DFT results

1. CsVCl6(110) surface (F-43m), 10.6 Å thick layer: LDA valence band maximum below the vacuum level 7.10 eV
2. Fr2NaAlCl6(110) surface (Fm-3m), 14.6 Å thick layer: r2SCAN+rVV10 (remark: doubtful: it includes the strain energy of another functional's geometry) E_surf 0.34 J/m²
3. Rb2ReCl6 (Fm-3m), neutral Re vacancy, 36-atom cell, from the pure elements: PBEsol (remark: not the ground state) formation energy 5.71 eV
4. MgTiPtPd (F-43m): r2SCAN+rVV10+SOC D(E) averaged from about 0.4 eV below to about 0.4 eV above EF 0.711 states/eV per atom